First-principles data

Compound & Space group & Case & Theory & Remark & Result \\
\hline
ZnSb2Te & R3m & Br replacing Te (Br_{Te}), 1-in-7 replacement & r2SCAN+D4 & - & theoretical gap between filled and empty levels 0.000 eV \\
NiPdY6 & Pmc2_1 & Ti replacing Y (Ti_{Y}) (site 2 of 4), 1-in-24 replacement & DFT (r2SCAN) & doubtful: the moment doesn't fit the electron count, so bands are partly filled on this k-mesh & theoretical gap between filled and empty levels 0.000 eV \\
SnGe2Si4 & Imm2 & neutral Si vacancy (site 7 of 8), 28-atom cell & vdW-DF2 & - & theoretical gap between filled and empty levels 0.000 eV \\
Ge7Si7C2 & P1 & In replacing Si (In_{Si}) (site 2 of 7), 1-in-14 replacement & DFT (r2SCAN) & - & theoretical gap between filled and empty levels 0.000 eV \\
W2STe3 & P-3m1 & Nb replacing W (Nb_{W}) (next to 6 Te), x_Nb = 25% & vdW-DF2 & doubtful: the moment doesn't fit the electron count, so bands are partly filled on this k-mesh & theoretical gap between filled and empty levels 0.000 eV \\
MgVO3 & Cmcm & Si substituting for Mg, 1 in 6 & hybrid DFT (HSE06) & - & theoretical gap between filled and empty levels 0.707 eV; net spin moment of the cell 8 μB; largest spin moment on one atom 1.561 μB \\
BiAlSr2O6 & P2_1/c & neutral O vacancy defect (Vac_{O}) (site 2 of 3), 40-atom simulation cell & DFT (PBEsol) & - & theoretical gap between filled and empty levels 0.996 eV \\
Sn3HfSSe7 & P3m1 & Sb replacing Se (Sb_{Se}) (site 4 of 7), 1-in-21 replacement & optB88-vdW & doubtful: the moment doesn't fit the electron count, so bands are partly filled on this k-mesh & theoretical gap between filled and empty levels 0.000 eV \\
anticotunnite Li2O & - & Re replacing Li (Re_{Li}) (3-fold site), x_Re = 6.25% & MN15 & - & theoretical gap between filled and empty levels 4.483 eV \\
ZrRu2Sn & P4/mmm & neutral Zr-on-Ru antisite, 32-atom cell & hybrid DFT (HSE06) & doubtful: the moment doesn't fit the electron count, so bands are partly filled on this k-mesh & theoretical gap between filled and empty levels 0.000 eV; net spin moment of the cell 1 μB; largest spin moment on one atom 0.540 μB \\
CdSrSbBr & R-3m & neutral Cd self-interstitial (Cd_{i}), 32-atom simulation cell & optB88-vdW & - & theoretical gap between filled and empty levels 0.000 eV \\
Zn8Cd4Be12Te23Br & P3m1 & - & r2SCAN0 & - & theoretical gap between filled and empty levels 0.000 eV \\
SnGe7Si4 & Pm & - & DFT (LDA) & doubtful: the k-points may have missed a band edge, or a crossing of bands & theoretical gap between filled and empty levels 0.092 eV \\
Ag2KRbTe2 & P-3m1 & Co replacing Ag (Co_{Ag}), 1-in-8 replacement & AM05 & - & theoretical gap between filled and empty levels 0.000 eV \\
C & P6/mmm & neutral C vacancy, 72-atom cell & hybrid DFT (HSE06) & doubtful: a hybrid seldom loses a moment, so this one has probably kept a false state from its start & theoretical gap between filled and empty levels 0.000 eV; net spin moment of the cell 0.001 μB; largest spin moment on one atom 0.002 μB \\
hexagonal WSi2 & P6_222 & Sn replacing Si (Sn_{Si}), x_Sn = 2.78% & mBEEF & - & theoretical gap between filled and empty levels 0.080 eV \\